Simulation summary

Task: estimate the HSE06 result for Zn substituting for Ga adjacent to Si substituting for Ga in beta-Ga2O3 [C2/m, no. 12] (charge +1, spin 1/2, on the Ga site with 4 O at a mean 1.84 Å and the Ga site with 4 O at a mean 1.84 Å, about C1 symmetry, nucleus: Ga with 4 O at 1.82 to 1.87 Å, 3.25 Å from the atom with the most spin) (remark: the isotropic part lacks core polarization).
Answer: isotropic ⁶⁹Ga hyperfine coupling a -25.4 MHz and axial ⁶⁹Ga hyperfine coupling b (A∥ = a + 2b) 0.54 MHz

Task: estimate the r2SCAN on HSE06 geometries result for P substituting for N adjacent to Be substituting for Ga in wurtzite GaN [P6_3mc, no. 186] (charge 0, spin 1/2, about Cs symmetry, nucleus: Ga with 3 N at 1.92 to 1.94 Å and 1 P at 2.24 Å, 2.24 Å from the atom with the most spin, mean of 2 alike) (remark: the isotropic part lacks core polarization; in a test radical the isotropic part was over 25% off the all-electron value).
Answer: isotropic ⁶⁹Ga hyperfine coupling a -44.4 MHz and axial ⁶⁹Ga hyperfine coupling b (A∥ = a + 2b) 3.63 MHz

Task: estimate the r2SCAN on HSE06 geometries result for Cr substituting for Ga in cubic GaP (charge 0, spin 3/2, about C3v symmetry, nucleus: Ga with 4 P at 2.35 to 2.36 Å, 3.96 Å from the atom with the most spin, mean of 3 alike) (remark: the isotropic part lacks core polarization; in a test radical the isotropic part was over 25% off the all-electron value).
Answer: isotropic ⁶⁹Ga hyperfine coupling a 47.1 MHz and axial ⁶⁹Ga hyperfine coupling b (A∥ = a + 2b) 2.31 MHz

Task: estimate the HSE06 result for the As vacancy adjacent to Mg substituting for Ga in zinc-blende GaAs (charge +1, spin 1/2, about C3v symmetry, nucleus: Ga with 3 As at 2.42 to 2.43 Å, with the most spin, mean of 3 alike) (remark: this charge is never the stable one; not fully relaxed; the isotropic part lacks core polarization).
Answer: isotropic ⁶⁹Ga hyperfine coupling a 65.0 MHz and axial ⁶⁹Ga hyperfine coupling b (A∥ = a + 2b) 29.6 MHz